Simulation summary

DFT (r2SCAN) gives a Zn atom (bonded to 4 O; to 5 O without the defect; 3.39 Å from the defect) at interstitial H (charge -1; as H on metal; nearest metals Ga at 1.7 Å, Zn at 1.8 Å, Ga at 2.7 Å, Ga at 3.1 Å and In at 3.2 Å) in amorphous In-Ga-Zn-O (In:Ga:Zn = 2:3:1) (remark: such values missed their lab check; a learned potential made the glass; usually not the lowest form at this charge) a nuclear quadrupole coupling constant C_Q of ⁶⁷Zn of 26.4 MHz and an EFG tensor asymmetry of 0.07. HSE06 on r2SCAN geometries gives a Zn atom (bonded to 3 O and 1 H; to 4 O without the defect; 1.79 Å from the defect) at an O vacancy holding one H (charge +1; as H on metal; the missing O was bonded to 1 Ga and 2 Zn; nearest metals Ga at 1.8 Å, Zn at 1.9 Å, Zn at 2.4 Å, Zn at 3.3 Å and Zn at 3.6 Å) in amorphous oxide of Ga and Zn in the atomic ratio 1:5 (remark: such values missed their lab check; a learned potential made the glass; the sign means little, as η is near 1) a nuclear quadrupole coupling constant C_Q of ⁶⁷Zn of -19.4 MHz. LAK on r2SCAN geometries gives a Zn atom (bonded to 4 O; 2.17 Å from the defect) at interstitial H (charge -1; as a hydroxyl; nearest metals Zn at 2.2 Å, In at 2.3 Å, In at 2.4 Å, In at 2.6 Å and Zn at 2.7 Å) in amorphous In-Zn oxide (In:Zn = 2:1) (remark: such values missed their lab check; a learned potential made the glass; it may ionize in a larger cell; metals trap two of the electrons, and in HSE06 such forms are almost never as stable as charge +1; includes a lasting rearrangement of the glass) a nuclear quadrupole coupling constant C_Q of ⁶⁷Zn of 26.6 MHz. HSE06 on r2SCAN geometries gives a Zn atom (bonded to 4 O; to 5 O without the defect; 3.80 Å from the defect) at an O vacancy holding one H (charge -1; as H on metal; the missing O was bonded to 1 In, 2 Ga and 1 Zn; nearest metals Ga at 1.8 Å, Ga at 2.2 Å, In at 2.5 Å, Ga at 3.0 Å and Zn at 3.2 Å) in amorphous In-Ga-Zn-O (In:Ga:Zn = 3:2:1) (remark: such values missed their lab check; a learned potential made the glass; it may ionize in a larger cell; metals trap two of the electrons, and in HSE06 such forms are almost never as stable as charge +1; includes a lasting rearrangement of the glass; the sign means little, as η is near 1) a nuclear quadrupole coupling constant C_Q of ⁶⁷Zn of 22.1 MHz. r2SCAN with semicore states gives a Zn atom (bonded to 4 O at 1.95 to 2.02 Å) in amorphous oxide of In and Zn in the atomic ratio 5:1 (sample 5, generated by quenching, no defect introduced) (remark: such values missed their lab check; a learned potential made the glass) a nuclear quadrupole coupling constant C_Q of ⁶⁷Zn of 27.7 MHz. r2SCAN with semicore states predicts that a Zn atom (bonded to 5 O at 1.96 to 2.35 Å) in amorphous In-Ga-Zn oxide (In:Ga:Zn = 4:1:1) (defect-free, quenched sample 5) (remark: such values missed their lab check; a learned potential made the glass) has a nuclear quadrupole coupling constant C_Q of ⁶⁷Zn of 11.3 MHz. LAK on r2SCAN geometries predicts that a Zn atom (with a share of the trapped electrons; neighbours O at 1.94, 2.08 and 2.15 Å; nearest metal Zn at 2.46 Å; 4.96 Å from the defect) at interstitial H (charge -1; as a hydroxyl; nearest metals Zn at 2.4 Å, Zn at 2.4 Å, Zn at 2.7 Å, Zn at 2.9 Å and Ga at 3.3 Å) in amorphous Ga-Zn oxide (Ga:Zn = 1:2) (remark: such values missed their lab check; a learned potential made the glass; metals trap two of the electrons, and in HSE06 such forms are almost never as stable as charge +1; includes a lasting rearrangement of the glass) has a nuclear quadrupole coupling constant C_Q of ⁶⁷Zn of -24.2 MHz and an EFG tensor asymmetry of 0.73. DFT (r2SCAN) predicts that a Zn atom (bonded to 4 O; 2.38 Å from the defect) at interstitial H (charge -1; as a hydroxyl; nearest metals Zn at 2.4 Å, Zn at 2.4 Å, In at 2.6 Å, In at 2.7 Å and Zn at 2.7 Å) in amorphous oxide of In and Zn in the atomic ratio 1:2 (remark: such values missed their lab check; a learned potential made the glass; it may ionize in a larger cell; metals trap two of the electrons, and in HSE06 such forms are almost never as stable as charge +1; includes a lasting rearrangement of the glass) has a nuclear quadrupole coupling constant C_Q of ⁶⁷Zn of -21.9 MHz and an EFG tensor asymmetry of 0.53. HSE06 on r2SCAN geometries gives a Zn atom (bonded to 4 O and 1 H; to 4 O without the defect; 2.19 Å from the defect) at an O vacancy holding two H (charge 0; as two H on metals; the missing O was bonded to 1 In, 1 Ga and 2 Zn; nearest metals Ga at 1.8 Å, Zn at 2.1 Å, In at 2.4 Å, Zn at 2.6 Å and Ga at 3.3 Å) in amorphous In-Ga-Zn-O (In:Ga:Zn = 1:1:4) (remark: such values missed their lab check; a learned potential made the glass) a nuclear quadrupole coupling constant C_Q of ⁶⁷Zn of -23.1 MHz. LAK on r2SCAN geometries predicts that a Zn atom (bonded to 5 O at 2.00 to 2.17 Å) in amorphous In-Ga-Zn-O (In:Ga:Zn = 2:1:3) (sample 6, generated by quenching, no defect introduced) (remark: such values missed their lab check; a learned potential made the glass) has a nuclear quadrupole coupling constant C_Q of ⁶⁷Zn of 11.7 MHz. HSE06 on r2SCAN geometries predicts that a Zn atom (bonded to 3 O; 3.67 Å from the defect) at an O vacancy (charge 0; the missing O was bonded to 2 Ga and 1 Zn; nearest metals Ga at 1.5 Å, Ga at 1.6 Å, Zn at 2.3 Å, Zn at 3.3 Å and Ga at 3.6 Å) in amorphous oxide of Ga and Zn in the atomic ratio 1:1 (remark: such values missed their lab check; a learned potential made the glass) has a nuclear quadrupole coupling constant C_Q of ⁶⁷Zn of 56.2 MHz. LAK on r2SCAN geometries predicts that a Zn atom (bonded to 4 O and 1 H; to 5 O without the defect; 1.97 Å from the defect) at an O vacancy holding one H (charge -1; as H on metal; the missing O was bonded to 1 In, 1 Ga and 2 Zn; nearest metals Zn at 1.9 Å, Zn at 2.0 Å, Ga at 2.2 Å, In at 2.2 Å and Ga at 3.4 Å) in amorphous In-Ga-Zn oxide (In:Ga:Zn = 1:4:1) (remark: such values missed their lab check; a learned potential made the glass; metals trap two of the electrons, and in HSE06 such forms are almost never as stable as charge +1; includes a lasting rearrangement of the glass) has a nuclear quadrupole coupling constant C_Q of ⁶⁷Zn of 17.1 MHz. LAK on r2SCAN geometries predicts that a Zn atom (bonded to 4 O; 3.10 Å from the defect) at interstitial H (charge -1; as a hydroxyl; nearest metals Zn at 2.4 Å, Zn at 2.4 Å, In at 2.6 Å, Zn at 2.7 Å and In at 2.9 Å) in amorphous oxide of In and Zn in the atomic ratio 1:5 (remark: such values missed their lab check; a learned potential made the glass; it may ionize in a larger cell; metals trap two of the electrons, and in HSE06 such forms are almost never as stable as charge +1) has a nuclear quadrupole coupling constant C_Q of ⁶⁷Zn of 21.8 MHz. LAK on r2SCAN geometries gives a Zn atom (neighbours O at 1.96, 2.05 and 2.08 Å; H at 1.75 Å; nearest metal Zn at 2.86 Å; 1.75 Å from the defect) at an O vacancy holding two H (charge 0; as two H on metals; the missing O was bonded to 3 In and 1 Zn; nearest metals In at 1.7 Å, Zn at 2.3 Å, In at 2.4 Å, In at 2.7 Å and In at 3.6 Å) in amorphous oxide of In and Zn in the atomic ratio 1:3 (remark: such values missed their lab check; a learned potential made the glass) a nuclear quadrupole coupling constant C_Q of ⁶⁷Zn of -21.5 MHz and an EFG tensor asymmetry of 0.27. r2SCAN with semicore states predicts that a Zn atom (bonded to 4 O at 1.88 to 2.17 Å) in amorphous In-Ga-Zn-O (In:Ga:Zn = 1:2:1) (sample 7, generated by quenching, no defect introduced) (remark: such values missed their lab check; a learned potential made the glass) has a nuclear quadrupole coupling constant C_Q of ⁶⁷Zn of -38.0 MHz. LAK on r2SCAN geometries predicts that a Zn atom (bonded to 4 O; 3.97 Å from the defect) at interstitial H (charge -1; as a hydroxyl; nearest metals Zn at 2.6 Å, Zn at 2.7 Å, Zn at 2.9 Å, Ga at 3.0 Å and In at 3.2 Å) in amorphous In-Ga-Zn-O (In:Ga:Zn = 1:3:6) (remark: such values missed their lab check; a learned potential made the glass; it may ionize in a larger cell; metals trap two of the electrons, and in HSE06 such forms are almost never as stable as charge +1) has a nuclear quadrupole coupling constant C_Q of ⁶⁷Zn of 27.7 MHz.